Calculated properties

gaseous Co(MeCp)(C4H6), name: (butadiene)(methylcyclopentadienyl)cobalt
functional: ωB97M-V//ωB97X-D3(BJ)
remark: not checked against measurements; a ground state's spin is unsure
anion VDE (rearranged anion structure): 0.88 eV

gaseous CoCp(C2Me2), name: (2-butyne)(cyclopentadienyl)cobalt
functional: B2GP-PLYP-D3(BJ)//ωB97X-D3(BJ)
remark: not checked against measurements; spin-contaminated
vertical photodetachment energy of the anion: 1.39 eV

gaseous CoEt(CO)4, name: tetracarbonyl(ethyl)cobalt
functional: PBE0-D3(BJ)//ωB97X-D3(BJ)
remark: not checked against measurements
anion VDE (rearranged anion structure): 2.37 eV

gaseous Ru(CO)2(tBu-dad), name: dicarbonyl(1,4-di-tert-butyl-1,4-diazabutadiene)ruthenium
functional: PBE0-D3(BJ)//ωB97X-D3(BJ)
remark: not checked against measurements
vertical photodetachment energy of the anion: 1.81 eV